First-principles data

Task: estimate the r2SCAN result for Ni9P5Sr (P6_3/mmc).
Answer: shear modulus μ 71 GPa and Young modulus 188 GPa

Q: What does r2SCAN+rVV10 give for I41/amd YSi2(101) on R-3 CaSnF6(01-12) (remark: this method failed a lab check: work of separation)?
A: The work of separation (WoS) is 1.85 J m⁻².

Q: What does r2SCAN+rVV10 give for MgS(100)/YCrO3(100), coincidence cell 3?
A: The work of separation (WoS) is 1.14 J m⁻², the shortest interatomic distance across the interface is 2.06 angstrom and the dipole potential step across the interface is 0.448 eV.

Q: What does r2SCAN+rVV10 with HSE06 band edges give for MgSe(100) grown on trigonal Si3N4(10-10)?
A: The hole barrier from MgSe into Si3N4 is 1.61 eV and the electron barrier from Si3N4 into MgSe is -2.00 eV.